| compound | space group | system | functional | Seebeck coefficient α for a doping density of 1e+18/cm³ at 600 K [μV K⁻¹] | Seebeck coefficient α for a doping density of 1e+19/cm³ at 600 K [μV K⁻¹] | Seebeck coefficient α for a doping density of 1e+20/cm³ at 600 K [μV K⁻¹] | Seebeck coefficient α for a doping density of 1e+21/cm³ at 600 K [μV K⁻¹] |
|---|---|---|---|---|---|---|---|
| AgCuZrTe$_{3}$ | #12 | holes | HSE06 + spin-orbit coupling | 423 | 312 | 149 | 56 |